First-principles data

Formula; Symmetry; System; Method; Remark; Result
gaseous P(OEt)2⁻; -; singlet, anion of: diethoxophosphorus; ωB97X-D3(BJ); -; zero-point energy correction 3.837 eV
monoclinic HfO2; P21/c; Sn migration by the interstitial mechanism, path: the lowest for long-range travel along one line, charge 0; GGA-PBEsol; not checked against measurements; "lowest principal value of the migration dipole tensor, P_saddle − ⟨P_ground⟩ with the ground state averaged over its orientations (positive when it dilates the lattice) 2.5 eV; middle principal value of the elastic dipole difference between the transition state and the orientational average of the ground state, positive for expansion 12.8 eV; maximum eigenvalue of the elastic dipole difference P_saddle − ⟨P_gs⟩, with ⟨ ⟩ the average over orientations (positive = expansive) 20.9 eV"
clean silicon (001) surface with a 2×1 reconstruction; -; neutral Sn atom on Si's site, surface supercell of 2.36 nm²; RPBE//r2SCAN+rVV10; r2SCAN+rVV10 missed its lab check; "surface-layer segregation energy, referenced to the ninth layer, negative if favourable -1.10 eV; segregation energy from the ninth to the second atomic layer, negative if favourable -0.34 eV; E_seg(9→3), inter-row site, negative = favourable -0.34 eV; segregation energy from layer 9 to layer 3 (beneath a dimer row), negative if favorable -0.15 eV; ΔE(9→4) between dimer rows, negative when favorable -0.25 eV; segregation energy to the 4th atomic layer from the 9th, under a dimer row (negative = energetically favored) 0.09 eV"
gaseous AuMe(C2H4); -; name: (ethylene)(methyl)gold; ωB97M-V without VV10//ωB97X-D3(BJ); -; electric dipole moment 3.47 D
bare Ge(100) slab with p(2×2) dimer buckling; -; C atom (bonded to 2 C and N) of intact adsorbed aniline, surface concentration Γ = 0.78 nm⁻²; r2SCAN ΔSCF on r2SCAN+rVV10 geometries; less sure, as electrons probably drifted into a level that the hole pulls down; C 1s core ionization energy (relative to the vacuum level of the surface with no adsorbate, calibrated using one experimental peak) 291.14 eV
bare W(110); -; reaction SiMe2(C2H4CF3)(NMe2) → SiMe2(C2H4CF3)* + NMe2* (SiMe2(C2H4CF3)(NMe2) = (dimethylamino)dimethyl(3,3,3-trifluoropropyl)silane), 1.13 nm² cell, gas at 10 Pa; transition-state theory on optB88-vdW//r2SCAN+rVV10; "r2SCAN+rVV10 missed its lab check on sticking probabilities; a lower path may exist; crowded by its periodic images; with estimated vibrations"; log10[k(250 °C)/s⁻¹] for the adsorbed precursor state reacting 4.1
thermal ALD of RhAl on Al/Rh-terminated RhAl(110) from RhH(PF3)4, then AlI3, then H2; -; doses: 10 Pa for 2 s then 100 Pa for 10 s then 100 Pa for 10 s, with 5 s purges; a mean-field microkinetic model on optB88-vdW//rev-vdW-DF2 (worse than guessing on published processes); "this model missed its lab check; growth from the precursor alone may be false; no growth of RhAl, with solid AlP favoured; that may be false, as this functional puts deposition too far uphill"; "net GPC (Al, 400 °C) 0.044 atoms/nm²; net GPC (Rh, 400 °C) 0.044 atoms/nm²"
ferroelectric lithium metaniobate; -; Ga-for-Nb substitution (GaNb); r2SCAN with HSE06 band edges; "a charge may not be stable; the carriers may be the host's own; the host's gap is unsure; the carriers probably lie mostly on the host's atoms"; "(+4/+3) charge transition level above the VBM 0.45 eV; (+4/+3) charge transition level below the CBM 4.58 eV"